DFT results

crystal; system; method; remark; result
reaction HCOOH* → HCOO* + H* on Ru(0001) precovered with 1.3 COD per nm²; 1.59 nm² cell, cod: 1,5-cyclooctadiene; RPBE//rev-vdW-DF2; any barrier to entering the layer is left out; E_TS relative to the gas-phase reactant 0.22 eV
reaction Co(Me-amd)2* → Co(CH3NC(CH3)NCH2)(Me-amd)* + H* on Co/Si-terminated CoSi(100) precovered with 5.1 CH3 per nm²; 1.56 nm² cell, Me-amd: N,N'-dimethylacetamidinate; r²SCAN+rVV10//rev-vdW-DF2; "the same calculation in rev-vdW-DF2 missed its lab check on clean surfaces' barriers; the slab's lower magnetic state isn't used; may be bound too weakly, as this method favours another spin"; E_TS relative to the gas-phase reactant -1.71 eV
Ir(CH2CHCH2)(CO)3_ads → Ir(CO)3_ads + CH2CHCH2_ads on the Ir(211) slab (areal density of preadsorbed CH2CHCH2 = 2.2 nm⁻²); 1.82 nm² cell; r²SCAN+rVV10//rev-vdW-DF2; "the same calculation in rev-vdW-DF2 missed its lab check on clean surfaces' barriers; only an estimate, as no saddle converged"; "E_TS relative to the gas-phase reactant -3.47 eV; transition-state destabilisation relative to the clean surface, both energies referenced to the gas (positive = less stable) 0.92 eV"
Ti(CH3)Cl3* → Ti(CH3)Cl2* + Cl* step on Al-terminated Al3Ti(110) at a CH3 precoverage of 7.1 nm⁻²; 1.4 nm² cell; optB88-vdW//rev-vdW-DF2; "the same calculation in rev-vdW-DF2 missed its lab check on clean surfaces' barriers; the layer has a lower arrangement that the search missed; the surface itself rearranges; the layer rearranges into a higher form than its reference, and a lower one may exist; the search may have missed a lower arrangement of the layer; the layer is metastable; a lower path may have been missed; only an estimate, as no saddle converged"; E_TS relative to the gas-phase reactant 1.22 eV
splitting of surface-bound Ti(CH3)Cl3 into adsorbed Ti(CH2)Cl3 and one hydrogen adatom on the silicon-terminated (111) face of C54-structure TiSi2 precovered with 8.8 extra silicon atoms per square nanometer; 1.36 nm² cell; RPBE//rev-vdW-DF2; only an estimate, as no saddle converged; E_TS relative to the gas-phase reactant 1.46 eV
SiH2I2* ⟶ SiH2I* + I* on a 6.5 nm⁻² I-precovered, Si-terminated TaSi2(10-12) surface; 1.53 nm² cell; r²SCAN+rVV10//rev-vdW-DF2; "the same calculation in rev-vdW-DF2 missed its lab check on clean surfaces' barriers; the barrier may be far too high, as the path may not begin at the reactant's lowest pose; the layer rearranges into a higher form than its reference, and a lower one may exist; the search may have missed a lower arrangement of the layer; any barrier to entering the layer is left out"; E_TS relative to the gas-phase reactant 2.03 eV
the reaction N2H4* → NH2NH* + H* on Mo(321) precovered with 2.7 CH2CHCH2 per nm²; 1.11 nm² cell; optB88-vdW//rev-vdW-DF2; "the same calculation in rev-vdW-DF2 missed its lab check on clean surfaces' barriers; any barrier to entering the layer is left out"; E_TS relative to the gas-phase reactant -0.91 eV
the reaction RhCl3* → RhCl2* + Cl* on Si-terminated MnP-type RhSi(011) (axes b < a < c) precovered with 7.6 Cl per nm²; 1.58 nm² cell; r²SCAN+rVV10//rev-vdW-DF2; "the same calculation in rev-vdW-DF2 missed its lab check on clean surfaces' barriers; the layer rearranges into a higher form than its reference, and a lower one may exist; any barrier to entering the layer is left out"; E_TS relative to the gas-phase reactant -2.56 eV
SiHCl3(ads) → SiHCl2(ads) + Cl(ads) on NbSi2(10-12) (Si termination, F precoverage 16.3 nm⁻²); 1.53 nm² cell; optB88-vdW//rev-vdW-DF2; "the same calculation in rev-vdW-DF2 missed its lab check on clean surfaces' barriers; the layer has a lower arrangement that the search missed; the barrier may be too high, as the path starts above the reactants' lowest state; the surface itself rearranges; the layer rearranges into a higher form than its reference, and a lower one may exist; may include a further rebuilding of the surface"; E_TS relative to the gas-phase reactant 3.94 eV
SiH2I2(ads) → SiHI2(ads) + H(ads) on NiSi2(111) (Si termination, Cl precoverage 8.7 nm⁻²); 1.15 nm² cell; RPBE//rev-vdW-DF2; "the surface itself rearranges; the layer rearranges into a higher form than its reference, and a lower one may exist"; "E_TS relative to the gas-phase reactant 3.48 eV; transition-state destabilisation relative to the clean surface, both energies referenced to the gas (positive = less stable) 2.47 eV"
reaction Ru(C6H6)(chd)* → Ru(C6H6)* + chd* on Al-terminated RuAl(100) precovered with 4.3 C2H5 per nm²; 1.61 nm² cell, chd: 1,3-cyclohexadiene; RPBE//rev-vdW-DF2; only an estimate, as no saddle converged; E_TS relative to the gas-phase reactant 8.14 eV
the reaction Si2H6* → SiH3SiH2* + H* on Si-terminated tetragonal MoSi2(112) precovered with 8.1 Cl per nm²; 1.24 nm² cell; optB88-vdW//rev-vdW-DF2; "the same calculation in rev-vdW-DF2 missed its lab check on clean surfaces' barriers; the layer has a lower arrangement that the search missed; the saddle has no imaginary mode on a rigid slab; the surface itself rearranges; the layer rearranges into a higher form than its reference, and a lower one may exist; may include a further rebuilding of the surface"; "E_TS relative to the gas-phase reactant 0.43 eV; transition-state destabilisation relative to the clean surface, both energies referenced to the gas (positive = less stable) 0.40 eV"